compound, space group, method, result, measured
SrCoF4, I4/mcm, r2SCAN+U shifted to the HSE06 gap, long-wavelength refractive index 1.50; high-frequency relative permittivity 2.26; 589 nm refractive index 1.51; birefringence Δn at long wavelengths 0.004; birefringence Δn at 589 nm 0.004; Abbe coefficient 75, "SrCoF4 (phase not stated): refractive index = 1.492 (at 589 nm, middle principal value)"
Os₂VNbLi₂Ge₂, P4̄m2, DFT-HSE06, "calculated smallest direct band-gap energy E_g,dir 1.39 eV; calculated band-gap energy (incl. SOC) 0.58 eV; calculated E_g^dir (with SOC) 1.37 eV", -
CoMoSrP₂, I4̄m2, DFT-r2SCAN, occupation n_4d per Mo atom 5.6; mean energy of the filled molybdenum 4d states measured from the Fermi level -2.94 eV; occupation n_3d per Co atom 7.9; mean energy of the filled cobalt 3d states measured from the Fermi level -2.17 eV; occupation n_3p per P atom 3.9; mean energy of the filled phosphorus 3p states measured from the Fermi level -4.14 eV, -
In₄Au₄Sr, P4₂/nmc, DFT-r2SCAN, Sr-4d N(E_F) per eV per Sr atom 0.46; Au-5d N(E_F) per eV per Au atom 0.075; In-5s N(E_F) per eV per In atom 0.11; In-5p N(E_F) per eV per In atom 0.43, -
Rb3AsO4, Pnma, DFT-r2SCAN, C11 52.9 GPa; C12 24.4 GPa; C13 29.8 GPa; C22 53.9 GPa; C23 24.0 GPa; C33 52.7 GPa, -
In₆PdSb₂, P6̄2m, r2SCAN+rVV10, occupation n_4d per Pd atom 9.3; mean energy of the filled palladium 4d states measured from the Fermi level -3.54 eV; occupation n_5s per In atom 1.3; mean energy of the filled indium 5s states measured from the Fermi level -4.70 eV; occupation n_5p per In atom 1.7; mean energy of the filled indium 5p states measured from the Fermi level -4.03 eV, -
Nb₄GeC₂S, P6̄m2, DFT-r2SCAN, electric field gradient V_zz at S 3.02 ×10²¹ V/m²; (V_xx − V_yy)/V_zz at the S site 0.00; absolute value of the nuclear quadrupole coupling constant of sulfur 5.06 MHz; frequency of the uppermost S NQR line 2.53 MHz, -
BiVO4, C2, DFT-r2SCAN, compression modulus 23 GPa, BiVO4 (C2/c): bulk modulus = 150 GPa
NiAgIn, Cmcm, DFT-r2SCAN, imaginary part of the interband dielectric function at 0.5 eV 41; imaginary part of the interband dielectric function at 0.75 eV 13; imaginary part of the interband dielectric function at 1 eV 11; imaginary part of the interband dielectric function at 1.25 eV 13; imaginary part of the interband dielectric function at 1.5 eV 13; imaginary part of the interband dielectric function at 2 eV 12, -
RhBiSr₃O₆, R3̄c, DFT-r2SCAN, formation energy per atom -2.22 eV/atom, -
Zr3C2, P-3m1, DFT-r2SCAN, average Bader volume of Zr 16.2 Å3; average Bader volume of C 15.0 Å3, -
BeCdTe₂, P4̄m2, DFT-HSE06, calculated energy band gap 2.35 eV, -
Ag2HgSnSe4, Pmn21, r2SCAN+rVV10, absorption cross section per unit volume of a small sphere in water from 400 to 700 nm 7.9 μm²/μm³; absorption cross section per unit volume of a small sphere in water from 700 to 1350 nm 2.6 μm²/μm³, -
Sn₃K₂Cl₈, C2/m, r2SCAN+rVV10, "calculated smallest direct band-gap energy E_g,dir 3.26 eV; calculated band-gap energy (incl. SOC) 3.13 eV", -
C4O8N8Cl4, P21/c, r2SCAN+rVV10, valence-band hole effective mass at an angle of 2° to a 2.2 m₀; hole effective mass at 2° from the normal to the ab plane 46 m₀, -
C₁₉H₁₅F₃N₂, P1̄, r2SCAN+rVV10, average electron effective mass 7.60 m₀, -
CuZr₄Sc, P4/mmm, DFT-r2SCAN, electric field gradient V_zz at Sc -0.28 ×10²¹ V/m²; (V_xx − V_yy)/V_zz at the Sc site 0.00; absolute value of the nuclear quadrupole coupling constant of scandium 1.51 MHz; frequency of the uppermost Sc NQR line 0.324 MHz; electric field gradient V_zz at Cu -3.03 ×10²¹ V/m²; (V_xx − V_yy)/V_zz at the Cu site 0.00, -
GaPd₂Hf₂Sb, I4̄2d, DFT-r2SCAN, formation energy per atom -0.77 eV/atom, -
CrKP₂Se₄S₃, C2, r2SCAN+rVV10, electric field gradient V_zz at K -1.39 ×10²¹ V/m²; (V_xx − V_yy)/V_zz at the K site 0.92; absolute value of the nuclear quadrupole coupling constant of potassium 2.03 MHz; frequency of the uppermost K NQR line 1.15 MHz; electric field gradient V_zz at Cr -1.37 ×10²¹ V/m²; (V_xx − V_yy)/V_zz at the Cr site 0.04, -
Ti3C2N, Immm, DFT-r2SCAN, absorption cross section per unit volume of a small sphere in water from 400 to 700 nm 11 μm²/μm³; absorption cross section per unit volume of a small sphere in water from 700 to 1350 nm 12 μm²/μm³, -
Ac6ReO12, R-3, DFT-r2SCAN, cell volume per atom 17.6 Å³ per atom, -
Lu3BiSn4O14, R-3m, DFT-r2SCAN, hole effective mass m_h* in the (001) plane 7.6 m₀; hole eff. mass (c direction) 1.0 m₀, -
NpSr₂Cs₃Se₆, C2/m, r2SCAN+rVV10, mean Bader effective charge Q_B of Cs 0.77 e; mean Bader effective charge Q_B of Sr 1.51 e; mean Bader effective charge Q_B of Np 1.92 e; mean Bader effective charge Q_B of Se -1.21 e, -
CdO, P4₂/mnm, DFT-r2SCAN, occupation n_4d per Cd atom 9.9; centre of gravity of the occupied Cd 4d states with respect to the top of the valence band -6.57 eV; occupation n_2p per O atom 5.3; centre of gravity of the occupied O 2p states with respect to the top of the valence band -2.02 eV, -
Al₄CuIr₃Y₂, P4̄m2, DFT-r2SCAN, perceptual lightness L* 78; a* (CIELAB colour) 6; CIE 1976 b* coordinate 1; C* (CIELAB color) 6, -
In₁₂Pd₇La₂, P6̄, DFT-r2SCAN, ρ × λ (worst axis) 54.5 ×10⁻¹⁶ Ω m², -
In₃IrMg₂, P6₃/mmc, DFT-r2SCAN, absorption cross section per unit volume of a small sphere in water from 400 to 700 nm 13 μm²/μm³; absorption cross section per unit volume of a small sphere in water from 700 to 1350 nm 5.6 μm²/μm³, -
Cr2(SO4)3, P21/c, r2SCAN+U, "calculated smallest direct band-gap energy E_g,dir 3.24 eV", -
Mn₈BiLa₃O₂₀, Pm, r2SCAN+U, closest Mn–O contact distance 1.87 Å; closest Bi–O contact distance 2.35 Å; closest La–O contact distance 2.39 Å, -
PtPd₂Se₆, C2/m, r2SCAN+rVV10, N(E_F) 0.11 per eV per atom, -
In₂RhMg₆, P6̄2m, DFT-r2SCAN, ρ × λ (worst axis) 19.8 ×10⁻¹⁶ Ω m², -
apatite Ca₅P₃O₁₂F, -, DFT-r2SCAN, ΔE(VB1–VB2) 0.00 eV, -